amorphous GaZnO_x (Ga/Zn = 5/1), Ga atom (bonded to 4 O; to 5 O without the defect; 2.42 Å from the defect) at an O vacancy (charge +2; the missing O was bonded to 2 Ga and 2 Zn; nearest metals Ga at 2.2 Å, Ga at 2.4 Å, Zn at 2.5 Å, Zn at 2.8 Å and Ga at 3.4 Å) by LAK on r2SCAN geometries (remark: such values missed their lab check; a learned potential made the glass) → quadrupole coupling C_Q of ⁷¹Ga 24.3 MHz
LaF3(0001), ligand transfer F* + CF3COOH → CF3COO* + HF, which hands CF3COO to a top La atom (originally bonded to 9 F), 1.33 nm² cell by HSE06-D3(BJ)//r2SCAN+rVV10 (remark: not checked against measurements) → adsorption energy before reaction (negative if bound) -1.01 eV, reaction energy (from the separated reactants to the separated products) -0.25 eV, reaction energy (from the separated reactants to the adsorbed products, before desorption) -0.88 eV, desorption energy of the gaseous product 0.63 eV
cubic SiC (3C, F-43m) with 3.12% of the carbon atoms replaced by cadmium (1.5×10²¹ cm⁻³), periodic array of neutral dopants, at the undoped r2SCAN lattice, no spin-orbit coupling by HSE06 on r2SCAN geometries (remark: not checked against measurements) → calculated mean energy of the second-lowest majority-spin Cd p level in the gap (above the valence band edge) 2.17 eV, calculated bottom of the second-lowest majority-spin Cd p level in the gap (above the valence band edge) 2.17 eV, calculated top of the second-lowest majority-spin Cd p level in the gap (above the valence band edge) 2.17 eV, filling of the second-lowest majority-spin Cd p level in the gap 100 %, share on Cd of the second-lowest majority-spin Cd p level in the gap 28 %
unpassivated clean AlAs(110) surface, neutral Te atom on As's site, 1.36 nm² cell by r2SCAN+rVV10 (remark: this method missed its lab check) → segregation energy from the sixth atomic layer to the top atomic layer (negative if favourable) -1.01 eV, segregation energy from the sixth atomic layer to the second atomic layer (negative if favourable) -0.37 eV, segregation energy from the sixth atomic layer to the third atomic layer (negative if favourable) -0.40 eV, segregation energy from the sixth atomic layer to the fourth atomic layer (negative if favourable) -0.24 eV
amorphous In-Ga-Zn oxide (In:Ga:Zn = 3:2:1), Zn atom (bonded to 4 O at 1.89 to 2.05 Å), defect-free, quenched sample 8 by LAK on r2SCAN geometries (remark: such values missed their lab check; a learned potential made the glass) → quadrupole coupling C_Q of ⁶⁷Zn -23.4 MHz
Ge (germanium), fluorine–sulfur defect pair (F_i–S_Ge), in its lowest form at each charge by r²SCAN → lowest principal value of the elastic dipole (positive if it expands the crystal) (charge -1, Fermi level at the valence band top) -1.2 eV, middle principal value of the elastic dipole (positive if it expands the crystal) (charge -1, Fermi level at the valence band top) 7.5 eV, highest principal value of the elastic dipole (positive if it expands the crystal) (charge -1, Fermi level at the valence band top) 11.0 eV
Si(111):F (1 F per top Si), etch step Cl2(g) → Cl (on a further Si) + Cl (on a further Si), with the surface's Si-Si and Si-Si parted, and Si-F formed (the first reaction of Cl2 near the Si-Si back bond of (*Si)SiF3; once the site has reacted with 2 F2), 1.15 nm² cell by HSE06-D3(BJ)//r2SCAN+rVV10 (remark: an adsorbed atom starts beneath the surface; its k-points omit Γ, so the gap may be too wide) → calculated gap of the thin slab with its surface states (before the step) 1.94 eV, highest occupied level of the slab (before the step, relative to vacuum) -7.45 eV, lowest unoccupied level of the slab (before the step, relative to vacuum) -5.51 eV, calculated gap of the thin slab with its surface states (at the transition state) 1.22 eV
isolated Ni(ads) on biaxially strained Mo(110) (ε = −1.5%, compressive) by r2SCAN+rVV10 (remark: this method missed its lab check on metal adatoms) → adsorption energy from the free atom (negative if bound) -4.490 eV
α-cristobalite SiO2(101) at a hydroxyl coverage of 4.9 nm⁻² (one OH per silanol Si), reaction O-SiH2(SiH3)* + H2O → O-SiH2(OH)* + SiH4 (co-reactant's ligand exchange; following O-H* + Si3H8 → O-SiH2(SiH3)* + SiH4; the grafted Si is bonded to one O of the surface), 1.63 nm² cell by r2SCAN+rVV10 → H-Si distance at the transition state (a bond that the reaction forms) 2.34 Å, Si-O distance at the transition state (a bond that the reaction forms) 1.77 Å, O-H distance at the transition state (a bond that the reaction breaks) 1.01 Å, Si-Si distance at the transition state (a bond that the reaction breaks) 2.91 Å, lower bound on the transition state's imaginary frequency 278 cm-1
Ni/Ta(110) (single adatom, 3% biaxial tensile strain) by GGA-PBEsol (remark: the same calculation in r2SCAN+rVV10 missed its lab check on metal adatoms) → adsorption energy from the free atom (negative if bound) -5.579 eV
intermediate species in the vapor-phase ligand exchange of ReF6 with Al(CH3)2Cl producing ReClF5 and Al(CH3)2F, doublet, with both the old and the new bonds by ωB97M-V//ωB97X-D3(BJ) (remark: not checked against measurements; strong spin-orbit coupling is left out) → enthalpy at 298 K relative to the separated reactants -30.0 kJ/mol
free-standing 2H-MoSe2 monolayer with Mg at the Mo site by HSE (remark: such sites, shapes and spins missed their lab check) → net spin moment (charge +1) 1 μB, distance from the Mg atom to its nearest neighbour, Se (charge +1) 2.63 Å, Bader charge of the Mg atom (charge +1) 1.65 e, distance from the Mg atom to its nearest neighbour, Se (charge 0) 2.62 Å, Bader charge of the Mg atom (charge 0) 1.66 e, distance from the Mg atom to its nearest neighbour, Se (charge -1) 2.63 Å